Calculated properties

| Compound | Space group | System | Functional | Result |
|---|---|---|---|---|
| ScAuSn | - | (10-10) film, about 8 Å thick (on the ordered crystal's own axes), with Ag for the outermost Au | GGA-PBEsol | mean NN distance 2.797 Å; out-of-plane distance between the outermost atoms 6.673 Å; minimum distance d_min from a substitution site to any atom in the rest of the slab 2.718 Å |
| Hf-Ti-Ni compound Hf₂TiNi₂ | #71 | (001) facet, film 12.6 angstroms in thickness | vdW-DF3-opt2 | DOS near EF (about ±0.2 eV) 1.288 states/eV per atom |